DFT results

Calculations on carbon dioxide in P6₃22 with HSE06@PBE yield a calculated smallest direct gap of 8.153 eV.
Calculations on VNbO₅ in Pm (+0.8% biaxial strain in the (001) plane) with DFT (PBEsol) yield a calculated smallest direct gap of 1.408 eV.